First-principles data

1. monoclinic hafnium dioxide (P21/c), titanium on the hafnium site next to hydrogen at an interstitial site (Ti_Hf–H_i), M_tot = 0 μ_B at q = -1, M_tot = 1 μ_B at q = -2, metastable state at q = -2: DD-r2SCAN (remark: one charge is never the lowest (negative U); the pair isn't bound at some charges; such barriers missed their lab check, and real ones can be far lower) classical activation energy for electron capture at charge -1, from the CC diagram 0.10 eV, Marcus barrier for electron capture in charge state -1 0.07 eV
2. indium gallium zinc oxide (P2/m), aluminum on the zinc site next to an oxygen self-interstitial (Al_Zn–O_i), ordered cation arrangement, net magnetization 1 μB (q = 0), 0 μB (q = -1): HISS (remark: one charge is never the lowest (negative U); such barriers missed their lab check, and real ones can be far lower) classical activation energy for electron capture at charge 0, from the CC diagram 0.01 eV, Marcus barrier for electron capture in charge state 0 0.00 eV, ΔE_b for hole capture, q = -1 (classical, from potential energy curves along the configuration coordinate) 0.21 eV, ΔE_b for h⁺ capture (Marcus), initial charge state -1 0.03 eV
3. beta-trisilicon tetranitride, carbon on the silicon site next to a vacancy on the nitrogen sublattice (C_Si–V_N), N site type: 3 × Si at mean 1.74 Å, spin polarization 1 μB at q = -2 and 0 μB at q = -3, metastable minimum used for q = -2: HISS (remark: it has rearranged away from the named sites; the same atoms are lower as another defect; from an extrapolated curve; such barriers missed their lab check, and real ones can be far lower) ΔE_b for hole capture, q = -3 (classical, from potential energy curves along the configuration coordinate) 1.81 eV
4. monoclinic gallia, sulfur on the oxygen site next to a vacancy on the gallium sublattice (S_O–V_Ga), Ga site with 4 O neighbours at a mean 1.84 Å and O site with 3 Ga neighbours at a mean 1.87 Å, magnetic moment 0 μ_B at q = +3 and 1 μ_B at q = +2: DD-r2SCAN (remark: it has rearranged away from the named sites; the same atoms are lower as another defect; one charge is never the lowest (negative U); one vibration describes it poorly; from an extrapolated curve; such barriers missed their lab check, and real ones can be far lower) classical activation energy for electron capture at charge +3, from the CC diagram 0.01 eV, Marcus barrier for electron capture in charge state +3 0.01 eV
5. monoclinic zirconium oxide (P21/c), strontium on the zirconium site (Sr_Zr), M_tot = 0 μ_B at q = 0, M_tot = 1 μ_B at q = -1, metastable state at q = 0: DD-r2SCAN (remark: a lower electronic state was found; one charge is never the lowest (negative U); the host also self-traps holes; such barriers missed their lab check, and real ones can be far lower) ΔE_b for hole capture, q = -1 (classical, from potential energy curves along the configuration coordinate) 0.19 eV
6. cubic indium sesquioxide, magnesium on the indium site next to a vacancy on the oxygen sublattice (Mg_In–V_O), In site type: 6 × O at mean 2.19 Å, spin polarization 1 μB at q = +2 and 0 μB at q = +1, metastable minimum used for q = +1: DFT (r2SCAN) (remark: one charge would lose its carrier to a band; depends on the cell's size; the host also self-traps holes; such barriers missed their lab check, and real ones can be far lower) ΔE_b for hole capture, q = +1 (classical, from potential energy curves along the configuration coordinate) 0.29 eV
7. 4H-carborundum (P63mc), silicon-on-carbon antisite next to fluorine at an interstitial site (Si_C–F_i), C site with quasi-cubic stacking, spin magnetic moments of 1 μB in the +2 charge state and 0 μB in the +1 charge state, with the +1 state in a metastable atomic configuration: HISS (remark: one charge is never the lowest (negative U); from an extrapolated curve; such barriers missed their lab check, and real ones can be far lower) classical activation energy for electron capture at charge +2, from the CC diagram 1.34 eV
8. wurtzite gallium mononitride (P63mc), lithium on the gallium site next to zinc on the gallium site (Li_Ga–Zn_Ga), overall spin moment 2 μB when the defect charge is -1, 1 μB when it is -2: hybrid DFT (HSE06) (remark: the pair isn't bound at some charges; from an extrapolated curve; such barriers missed their lab check, and real ones can be far lower) classical activation energy for electron capture at charge -1, from the CC diagram 0.62 eV, Marcus barrier for electron capture in charge state -1 0.89 eV, ΔE_b for hole capture, q = -2 (classical, from potential energy curves along the configuration coordinate) 0.14 eV, ΔE_b for h⁺ capture (Marcus), initial charge state -2 0.05 eV
9. wurtzite ZnO (P63mc), Ga on Zn's site next to a vacancy of O, net spin 0 μB at charge +3 and 1 μB at charge +2, in a metastable form at charge +2: DD-r2SCAN (remark: one charge is never the lowest (negative U); the pair isn't bound at some charges; such barriers missed their lab check, and real ones can be far lower) ΔE_b for hole capture, q = +2 (classical, from potential energy curves along the configuration coordinate) 0.21 eV